Computed values

r2SCAN run on nitrogen-doped 3C-SiC (F-43m) with [N_Si] = 7.6×10²⁰ cm⁻³ (1.56% of that sublattice), periodically repeated neutral impurity with 3m point symmetry, at the pure host's r2SCAN lattice constants, SOC not included (remark: not checked against measurements) finished: calculated mean energy of the majority-spin impurity band in the gap (above the valence band edge) = 1.00 eV, calculated bottom of the majority-spin impurity band in the gap (above the valence band edge) = 0.81 eV, calculated top of the majority-spin impurity band in the gap (above the valence band edge) = 1.08 eV, filling of the majority-spin impurity band in the gap = 100 %, share on N of the majority-spin impurity band in the gap = 36 %, share on N's neighbors of the majority-spin impurity band in the gap = 31 %
TASK on r²SCAN geometries run on 4H-SiC (P63mc) with N on 6.25% of the Si sites (3.0×10²¹ cm⁻³), periodic array of neutral dopants, site beside 4 C (quasi-cubic), at the undoped r2SCAN lattice, site symmetry m, no spin-orbit coupling (remark: not checked against measurements; another form is close in energy, and other methods may prefer it; the valence band edge is ill-defined) finished: calculated mean energy of the majority-spin impurity band in the gap (above the valence band edge) = 0.84 eV, calculated bottom of the majority-spin impurity band in the gap (above the valence band edge) = 0.53 eV, calculated top of the majority-spin impurity band in the gap (above the valence band edge) = 1.13 eV, filling of the majority-spin impurity band in the gap = 100 %, share on N of the majority-spin impurity band in the gap = 32 %, share on N's neighbors of the majority-spin impurity band in the gap = 36 %